At the r2SCAN+rVV10 with the RPA's correction level, a neutral monovacancy (Vac_Pb) in Pb (Fm-3m, cubic) shows an energy of a vacancy of Pb with the RPA's correction of 0.78 eV.